* TaNi<sub>4</sub>Al<sub>5</sub> in P4/mmm: HSE06 hybrid DFT (remark: doubtful: it includes the strain energy of another functional's geometry) enthalpy of formation -0.66 eV per atom
* Sr2PtZn in R3m: r2SCAN+SOC (remark: doubtful: it includes the strain energy of another functional's geometry) enthalpy of formation -0.63 eV per atom
* Ti<sub>2</sub>Nb<sub>2</sub>WRu<sub>3</sub> in I4mm: MACE-MPA-0 (machine-learned potential) enthalpy of formation -0.40 eV per atom
* CaMg<sub>5</sub>AlGa in C2/c: HSE06 hybrid DFT enthalpy of formation -0.12 eV per atom
* CsCdCoH<sub>6</sub> in P312: HSE06 hybrid DFT enthalpy of formation -0.12 eV per atom
* HgAl<sub>4</sub>As<sub>4</sub>Se in R3m: mBEEF (remark: doubtful: it includes the strain energy of another functional's geometry) enthalpy of formation -0.58 eV per atom
* BaNi<sub>4</sub>O<sub>8</sub> in R-3m: SCAN (remark: doubtful: it includes the strain energy of another functional's geometry) enthalpy of formation -1.49 eV per atom
* Cd2Zn2TeS3 in Cm: rMS-RPBEl (remark: doubtful: it includes the strain energy of another functional's geometry) enthalpy of formation -0.55 eV per atom
* SbScO<sub>3</sub> in R3m: r2SCAN meta-GGA enthalpy of formation -2.62 eV per atom
* GeSc<sub>2</sub>Te<sub>4</sub> in I-4m2: rev-vdW-DF2 enthalpy of formation -0.83 eV per atom
* NiCuCl<sub>6</sub> in R-3: GGA-PBEsol enthalpy of formation -0.42 eV per atom
* Ca<sub>2</sub>LuPt<sub>7</sub>P<sub>3</sub> in I-4m2: HSE06 hybrid DFT enthalpy of formation -1.20 eV per atom
* MnFeAu<sub>4</sub>Pd<sub>3</sub> in P-1, P-1-type order, 100% pairs of dissimilar atoms: GGA-PBEsol enthalpy of formation -0.09 eV per atom
* La<sub>2</sub>YIn<sub>3</sub>S<sub>6</sub> in C2/m: SCAN (remark: doubtful: it includes the strain energy of another functional's geometry) enthalpy of formation -1.64 eV per atom
* CdGa<sub>4</sub>O<sub>7</sub> in C2/c: r2SCAN meta-GGA enthalpy of formation -1.95 eV per atom
* VWAs<sub>2</sub> in Pmc2<sub>1</sub>: GGA-PBEsol enthalpy of formation -0.31 eV per atom
* RbIrS<sub>2</sub> in P-3m1: MACE-MPA-0+D3(BJ) (machine-learned potential) enthalpy of formation -0.76 eV per atom
* Zr5GaSn2 in I4/mcm: PET-OMat-S (machine-learned potential) enthalpy of formation -0.56 eV per atom
* Mn2Pt3 in I4/mmm: optB88-vdW (remark: not the ground state; doubtful: it includes the strain energy of another functional's geometry) enthalpy of formation -0.31 eV per atom
* Ca2NF in Fd-3m: HSE06 hybrid DFT (remark: doubtful: it includes the strain energy of another functional's geometry) enthalpy of formation -2.09 eV per atom
* SrVF6 in Fm-3m: GGA-PBEsol enthalpy of formation -3.29 eV per atom
* BaSr<sub>2</sub>Ca<sub>3</sub>O<sub>6</sub> in C2: r2SCAN meta-GGA enthalpy of formation -2.84 eV per atom
* ScPt<sub>2</sub>Ga in Cmcm: HSE06 hybrid DFT enthalpy of formation -1.20 eV per atom
* Al<sub>4</sub>B<sub>3</sub>Sb<sub>7</sub> in Imm2: GGA-PBEsol enthalpy of formation 0.23 eV per atom